Simulation summary

the yttrium gallium silicide Y4Ga3Si (No. 25) was studied in r2SCAN, where its Si 3p orbital occupancy per atom equals 3.0 and its occupied Si 3p band center relative to the Fermi level equals -2.55 eV. Within r2SCAN, Ti2PdPt5 (Pbam) is found to have a ⟨V_Bader⟩(Ti) of 8.9 Å^3, a ⟨V_Bader⟩(Pd) of 15.1 Å^3 and a ⟨V_Bader⟩(Pt) of 17.4 Å^3. Within r2SCAN, the lanthanum zinc germanide La6ZnGe (No. 139) is found to have a 450 nm reflectance of 63 %, a 550 nm reflectance of 67 %, a 633 nm reflectance of 67 % and a 650 nm reflectance of 67 %. GdY2Rh2PdTl3 (Amm2) was studied in r2SCAN, where its Gd 5d PDOS at EF (states/eV/Gd atom) equals 0.65, its Gd 4f PDOS at EF (states/eV/Gd atom) equals 0.044, its Y 4d PDOS at EF (states/eV/Y atom) equals 0.63, its Rh 4d PDOS at EF (states/eV/Rh atom) equals 0.41, its Pd 4d PDOS at EF (states/eV/Pd atom) equals 0.20 and its Tl 6s PDOS at EF (states/eV/Tl atom) equals 0.029.